Calculated properties

| Compound | Symmetry | Method | Isochoric specific heat at 298 K [J/(g K)] |
|---|---|---|---|
| C₆H₈BKN₄ | Cmc2₁ | r2SCAN+rVV10 | 0.998 |